Within MS2, Ni3 Si3 Ti2 Zr1 (P3m1, trigonal) (+1.5% equibiaxial strain in (0001)) is found to have a theoretical minimum direct energy gap of 1.040 eV.